First-principles data

compound	space group	system	functional	remark	result
ordered Sn0.2Si0.3Ge0.5	#160	shear strain of +2.25% between the [0001] and [1-100] directions	r2SCAN	doubtful: the gap is so narrow that the bands may be crossed or inverted	computed minimum direct band gap 0.042 eV
BaCa3Pd	#221	-	r2SCAN	-	computed band gap 0.0 eV